tetragonal AcAuNb2O7 (No. 123) by DFT (r2SCAN) -> density 6.46 g/cm^3, energy relative to competing phases 60 meV/atom, cohesive energy (E_coh) 6.33 eV/atom
hexagonal Lu3Pd2Al4 (No. 189) by DFT (r2SCAN) -> density 8.08 g/cm^3, cohesive energy (E_coh) 4.68 eV/atom, total DOS at the Fermi energy 0.385 per eV per atom
monoclinic CuNi4O5 (No. 12) by r²SCAN+rVV10 -> density 6.94 g/cm^3, cohesive energy (E_coh) 4.91 eV/atom
hexagonal LiScCl2 (No. 194) by DFT (r2SCAN) -> density 2.92 g/cm^3, cohesive energy (E_coh) 3.73 eV/atom